First-principles data

DFT-PBE predicts that Pt substituting for Co in SrCo2As2 (I4/mmm) (1 in 10) has a ΔE_sub of -0.08 eV. DFT-PBEsol gives a Sb-for-Mg substitution (SbMg) (site 3 of 3) in monoclinic MgZnO2 (Pm) (1 out of 6) a ΔE_sub of 5.34 eV. DFT (LDA) gives a Cl-for-Se substitution (ClSe) in tetragonal CdIn2Se4 (P-42m) (1 out of 16) a ΔE_sub of 0.04 eV. DFT-r2SCAN gives an O-for-N substitution (ON) (next to 6 Y) in rhombohedral Y2Sc2AlN5 (R3m) (1 out of 15) (remark: doubtful: it includes the strain energy of another functional's geometry) a ΔE_sub of -3.11 eV. DFT-PBE predicts that a Br-for-Te substitution (BrTe) in trigonal CdBeSeTe (P3m1) (1 out of 9) (remark: doubtful) has a ΔE_sub of 0.93 eV. SevenNet-l3i5 (machine-learned potential) gives a P-for-Si substitution (PSi) in rhombohedral Ge2SiC (R3m) (1 out of 7) (remark: doubtful: it relaxed to a cell whose proportions differ from the given one's by over 8%) a ΔE_sub of -0.40 eV. DFT-r2SCAN predicts that an In-for-Si substitution (InSi) in trigonal Ge7Si (P3m1) (1 out of 4) (remark: doubtful) has a ΔE_sub of 0.60 eV. MACE-MPA-0 (machine-learned potential) predicts that a Ge-for-In substitution (GeIn) in rhombohedral InAl2GaO6 (R3) (1 out of 4) has a ΔE_sub of 0.65 eV. PET-MAD-S 1.6 (machine-learned potential) predicts that a Sc-for-Al substitution (ScAl) (site 2 of 2) in trigonal GaAlN2 (P3m1) (1 out of 8) has a ΔE_sub of -0.03 eV. DFT-PBEsol gives Zr substituting for Hf in C15 HfZn2 (Fd-3m) (1 in 8) a ΔE_sub of -0.22 eV. DFT (LDA) gives an In-for-Sn substitution (InSn) in trigonal SnSi4C5 (P3m1) (1 out of 4) (remark: doubtful) a ΔE_sub of 0.86 eV. DFT-PBEsol predicts that a La-for-Sr substitution (LaSr) in orthorhombic SrCaC2As4 (Pmmm) (1 out of 4) (remark: doubtful: it includes the strain energy of another functional's geometry) has a ΔE_sub of -0.37 eV. PET-OMat-S (machine-learned potential) gives a substitutional Ga impurity (GaSn) in alpha-Sn (Fd-3m) (1 out of 32) a ΔE_sub of -0.05 eV. optB88-vdW predicts that a Ga-for-Cd substitution (GaCd) in tetragonal CdIn2O4 (I41/amd) (1 out of 4) (remark: doubtful: it includes the strain energy of another functional's geometry) has a ΔE_sub of -0.55 eV. PET-OMat-S (machine-learned potential) predicts that a Sn-for-Ga substitution (SnGa) in monoclinic InGa2Al3P6 (Cm) (1 out of 6) has a ΔE_sub of 1.03 eV. DFT-r2SCAN predicts that a Pd-for-Ni substitution (PdNi) (site 3 of 3) in trigonal NiCuAl3 (P3m1) (1 out of 9) has a ΔE_sub of -0.22 eV. PW91 predicts that a Bi-for-Cd substitution (BiCd) (site 2 of 2) in monoclinic CdAlGaS4 (P2) (1 out of 4) (remark: doubtful: it includes the strain energy of another functional's geometry) has a ΔE_sub of 2.38 eV. DFT-r2SCAN gives a Ge-for-Sb substitution (GeSb) in cubic In4SbP3 (P-43m) (1 out of 4) (remark: doubtful) a ΔE_sub of 0.92 eV. DFT-PBE predicts that a F-for-O substitution (FO) (site 1 of 4) in orthorhombic SrPbGeO4 (P212121) (1 out of 16) has a ΔE_sub of 0.34 eV. DFT-PBEsol gives Si substituting for Al in Ga3AlAsP2Sb (Aem2) (1 in 4) (remark: doubtful) a ΔE_sub of 1.53 eV. optB88-vdW gives a Ge-for-Si substitution (GeSi) (site 1 of 4) in monoclinic ZrTi2PtSi4 (Pm) (1 out of 16) (remark: doubtful: it includes the strain energy of another functional's geometry) a ΔE_sub of 0.54 eV. PET-MAD-S 1.6 (machine-learned potential) predicts that Cs substituting for Ba in BaGe (Cmcm) (1 in 16) has a ΔE_sub of 1.46 eV. DFT-PBE gives a Sb-for-S substitution (SbS) in hexagonal TaMoS2Se2 (P-6m2) (ε_biaxial = -3%, strain plane (0001) in the ordered-cell basis, doping level 1/8) (remark: doubtful: it includes the strain energy of another functional's geometry) a ΔE_sub of 2.17 eV. MACE-MPA-0 (machine-learned potential) predicts that a Pb-for-Ti substitution (PbTi) in trigonal TiSi2TaC4 (P3m1) (1 out of 4) has a ΔE_sub of 4.28 eV.